Calculated properties

Calculations on a (100) film of LaPtAuSi2 (approximately 11 Å thick, indexed in the unit cell of the ordered structure) with hybrid DFT (HSE06) yield a work function φ of 4.2 eV. With DFT-LDA, we obtain for monoclinic Y6Ta12ON23 (Cm, no. 8) a density of states N(E) averaged over approximately E_F ± 0.4 eV of 0.186 states/eV per atom. With hybrid DFT (HSE06), we obtain for trigonal Zr6IrSb2 (P31m, no. 157) a density of states N(E) averaged over approximately E_F ± 0.4 eV of 0.555 states/eV per atom. With hybrid DFT (HSE06), we obtain for the tetragonal FePtCu2(110) surface (P4mm, no. 99) (film 5.7 angstroms in thickness) a work function φ of 4.8 eV. With DD-RSH-CAM, we obtain for a Sb_Ge center in triclinic K3H2GeNO3 (P-1, no. 2) (1 out of 4) (remark: doubtful) a computed largest eigenvalue gap in the neighborhood of the Fermi level of 3.914 eV. Calculations on a P_O center (site 5 of 7) in monoclinic Zn3Mo2O9 (P2_1/m, no. 11) (1 out of 36) with r²SCAN+D3(BJ) yield a substitution energy E_sub of 5.3 eV. Calculations on an Ag_Zn center in triclinic ZnAl2Se3Te (P1, no. 1) (1 out of 5) with DFT (PBEsol) (remark: doubtful: the moment doesn't fit the electron count, so bands are partly filled on this k-mesh) yield a total spin moment m_s of the cell of 0.583 μ_B and a highest spin moment of any atom of 0.117 μ_B. Calculations on a neutral Na vacancy (site 2 of 2) in Na2NiSnO4 (P2/m) (32-atom cell) with DFT (PBEsol) yield a total spin moment m_s of the cell of 7 μ_B and a highest spin moment of any atom of 1.461 μ_B. Calculations on the orthorhombic GaAl2As3(100) surface (Pmn2_1, no. 31) (film 8.0 angstroms in thickness) with DFT-LDA yield an electron affinity of 4.2 eV. Calculations on monoclinic Ni8Cu2Au (C2/m, no. 12) with DFT (PBEsol) yield a volume per atom of 11 Å³ per atom. Calculations on the (100) surface of HgZn4S3Se2 (Imm2) (3.9 Å film) with DFT (PBEsol) yield a computed lowest direct bandgap of 1.939 eV. With DFT (r2SCAN), we obtain for As substituting for Se in Ag2CdSiS3Se (Cm) (1 in 4) a cell length a of 8.028 Å, a lattice parameter b of 7.831 Å, a lattice parameter c of 7.067 Å, a ⟨d_NN⟩ at the dopant site of 2.332 Å and a change in cell volume per atom of -0.222 %. Calculations on monoclinic HgZn2SSe2 (Cm, no. 8) with SCAN+rVV10 yield a computed VBM–CBM gap of 0.7 eV. Calculations on a V_Pt^× center (6-fold site) in hexagonal SrPt4B (P6/mmm, no. 191) (36-atom host supercell) with DFT (PBEsol) yield a density of states N(E) averaged over approximately E_F ± 0.4 eV of 0.483 states/eV per atom. With DFT (r2SCAN), we obtain for the tetragonal MgMnPd6(100) surface (I4mm, no. 107) (film 5.8 angstroms in thickness) a magnetization M of 0.6 μB per atom. With vdW-DF-C09, we obtain for tetragonal Nb2Fe (I4/mmm, no. 139) a density of states N(E) averaged over approximately E_F ± 0.2 eV of 0.894 states/eV per atom, a ⟨v_F⟩ of 3.546 10⁵ m/s, a spin polarization P close to the Fermi level of 36.93 % and a highest spin moment of any atom of 1.236 μ_B.